Calculated properties

We ran LDA on Ba5Ti4O13 in the Ruddlesden-Popper structure (stress-free, space group Fmm2, the ideal Ruddlesden-Popper cell's axes a ≤ b) (remark: the same calculation in PBEsol on the r2SCAN+rVV10 structure missed its lab check) and found that its optical permittivity along a is 5.94, its optical permittivity along b is 5.94 and its optical permittivity along c is 5.90.
We ran HISS on a Ge dangling bond (backed by two Ge and one O) near the interface of Al2O3 on Ge(001) (0.3 Å into the Ge from interface 2, the lower (001) face of Ge against Al2O3, total charge 0, reaction: Ge-H + HF → Ge-F + H2) (remark: one path at one site in one model; the products have a lower arrangement; not checked against measurements) and found that its reverse barrier is 0.73 eV.
When a free-standing (101) slab of tetragonal (P42/nmc) ZrO2 with 6 cation layers (bare, 1 Nb_Zr + 1 N_O per 45 Å² cell in the top cation layer, hkl on a = 3.6, b = 3.6, c = 5.2 Å) is calculated with one-shot HSE06 on r²SCAN+rVV10 orbitals and geometries (remark: not checked against measurements), the solution energy (taking up monoclinic NbON and giving off monoclinic ZrO2) is 0.296 eV per Nb.
When the reaction O-H* + AlMe2(OiPr) → O-AlMe(OiPr)* + CH4 (first ligand exchange) on Ge(100)-2×1 covered by OH and H (one each per dimer), same-side OH arrangement along the dimer row (1.28 nm² surface cell) is calculated with RPBE//r²SCAN+rVV10 (remark: r2SCAN+rVV10 missed its lab check on barriers), the activation barrier (from the adsorbed state) is 0.70 eV, the transition-state energy (relative to the separated reactants) is 0.35 eV and the reverse barrier (from the adsorbed products) is 1.38 eV.
We ran r²SCAN on MgZnO2 (Pmc21) with Mo on 3.12% of the Zn sites (6.6×10²⁰ cm⁻³) (ordered alloy, periodic array of neutral dopants, at the undoped r2SCAN lattice, site symmetry 1, no spin-orbit coupling) (remark: not checked against measurements; another form is close in energy, and other methods may prefer it) and found that its mean energy of the third-lowest majority-spin Mo d level in the conduction band (above the valence band edge) is 4.80 eV, its bottom of the third-lowest majority-spin Mo d level in the conduction band (above the valence band edge) is 4.42 eV, its top of the third-lowest majority-spin Mo d level in the conduction band (above the valence band edge) is 5.05 eV, its filling of the third-lowest majority-spin Mo d level in the conduction band is 0.0 % and its share on Mo of the third-lowest majority-spin Mo d level in the conduction band is 35 %.
When the O-centered Al₂O dangling bond near the monolayer MoS2–amorphous Al2O3 interface after H addition (1.3 Å into the a-Al2O3 from interface 1) is calculated with HSE06+D3(BJ) (remark: one site in one model; the defect moves or rebonds away from this site; includes a wider rearrangement of the stack; its depth differs with its charge; a lower structure may be missing; not checked against measurements), the binding energy (positive if bound) relative to a free H atom (Fermi level at the VBM of monolayer MoS2) is 4.09 eV.
When the reaction Si-O + CH3OH → Si-OCH3 + H-O of one molecule with one Si-O bond in Si32C16O48H32 model of organosilicate glass (SiCOH) in which one bridge in four is CH2 (at a typical Si–O–Si linkage of 133°, breaking bond 1.62 Å, target Si bonded to 3 O and 1 C, leaving O to 2 Si) is calculated with transition-state theory on r²SCAN+rVV10 (remark: not checked against measurements; the glass is a bond-switching model; the highest of 2 saddles; no tunnelling or back reaction), the log10 of the prefactor in s⁻¹ (including the zero-point term, 900 °C) is 11.2.
We ran rev-vdW-DF2 on ZnCl adsorbed on Ru(0001) already carrying 15.7 Zn adatoms per square nanometre (surface cell area 1.02 nm²) and found that its shortest bond from adsorbate Zn to surface Zn is 2.59 Å and its Zn-Cl bond length within the adsorbate is 2.12 Å.
When the second intermediate in the aqueous cleavage of the Si-N bond of SiF2-NH in the ring SiF2NH(SiH2NH) (a cluster model of silicon nitride) by H3PO4 (3 further explicit waters, etchant at 1 mol/L, associative path; at this point: adduct) is calculated with ωB97M-V/SMD//B3LYP-D4, the Si-N Wiberg bond order (bond to the leaving group) is 0.37, the intrinsic atomic orbital charge on the central Si is 1.91 e, the intrinsic atomic orbital charge on the leaving N is -0.96 e and the Si-O Wiberg bond order (new bond) is 0.71.
When V_O near the interface of amorphous Al2O3 deposited on monolayer WSe2 (within a-Al2O3, 4.8 Å beyond interface 1, first shell of 3 Al) is calculated with TASK (remark: one site in one model; shallow levels aren't counted; includes a wider rearrangement of the stack; a lower structure may be missing), the stable charge with the Fermi level at the VBM of monolayer WSe2 is 2 e and the stable charge with the Fermi level at the CBM of monolayer WSe2 is 0.00 e.
When an extra carbon atom in an interstitial position near the Al2O3/SiC(0001) boundary (4H polytype) (a-Al2O3 on 4H-SiC(000-1), C face, interface 2, 0.5 Å into the Al2O3, neighbours 1 C, 3 Si at q = +2, 2 Al, 1 C, 1 Si at q = -4) is calculated with HISS (remark: one site in one model; includes a wider rearrangement of the stack; its depth differs with its charge; the same calculation in HSE06 missed its lab check), the transition level above valence band of 4H-SiC (+2/0) is 1.17 eV.
We ran LAK on r²SCAN geometries on hexagonal ZnO (P63mc) in which Ta substitutes for 1.39% of the Zn (dopant concentration 5.9×10²⁰ cm⁻³) (non-SOC calculation, ordered array of charge-neutral dopants, undoped r2SCAN cell parameters, dopant point group 3m) (remark: not checked against measurements; another form is close in energy, and other methods may prefer it) and found that its Fermi level above the conduction band edge (undoped host with as many electrons in jellium) is 0.836 eV.
We ran one-shot HSE06 on r²SCAN+rVV10 orbitals and geometries on a Pca2_1 ZrO2 (010) slab in vacuum (6 cation layers) (polar axis ∥ c, uncapped, 2×1 cell, Zr-site Al doping in the surface cation plane, 2 Al and 1 O vacancy per 54 Å²) (remark: the same calculation in r2SCAN+rVV10 missed its lab check; the doped film is only metastable with the dopants in the middle; includes a rearrangement of a face with the dopants in the middle) and found that its segregation energy from the film's middle (negative if favorable) is -0.443 eV per Al.
We ran HSE06 on the Fe(Ga)–H(i) center in β-gallium oxide (most stable geometry for each charge state) (remark: the pair may not be bound; the supercell may bias an open shell's anisotropy; not checked against measurements) and found that its lowest principal value of the elastic dipole (positive if it expands the crystal) (charge +2, Fermi level at the valence band top) is -0.2 eV, its middle principal value of the elastic dipole (positive if it expands the crystal) (charge +2, Fermi level at the valence band top) is 2.8 eV and its highest principal value of the elastic dipole (positive if it expands the crystal) (charge +2, Fermi level at the valence band top) is 5.1 eV.
When Si–Ge scission in SiGe by F⁻(aq) with NH4⁺(aq) (cluster model: SiH2(GeH3)-GeH3) (with 3 extra water molecules treated explicitly, 1 mol L⁻¹ preassembled etchant, via an associative pathway) is calculated with LC-ωPBE-D3(BJ)/SMD//B3LYP-D4 (remark: this method missed its lab check), the Gibbs energy of the reactant complex relative to the separated reactants (25 °C) is 24.7 kJ/mol, the Gibbs energy of the first transition state relative to the separated reactants (Si-F forms, 25 °C) is 72.9 kJ/mol, the Gibbs energy of the first intermediate relative to the separated reactants (adduct, 25 °C) is 60.7 kJ/mol, the Gibbs energy of the second intermediate relative to the separated reactants (with the bond broken and a new group on the center, 25 °C) is 95.1 kJ/mol, the Gibbs energy of the third intermediate relative to the separated reactants (with the bond broken and a new group on the center, 25 °C) is 96.0 kJ/mol and the Gibbs energy of the fourth transition state relative to the separated reactants (H transfer, 25 °C) is 101.7 kJ/mol.
When a Cl atom (in ClH2Si; bonded to Si) of reacted SiH2Cl2 (split into ClFH2Si (with F from the slab, with no bond to the surface) and Cl (on Al)) on AlN(10-10), with one F on each top Al and one H on each top N (adsorbed at an areal density of 1.08/nm²) is calculated with HSE06 ΔSCF on r²SCAN+rVV10 geometries (remark: not checked against measurements; other products may be lower), the core-level Cl 2p3/2 binding-energy shift (relative to Cl bonded to Si in gaseous SiH2Cl2) is -0.15 eV.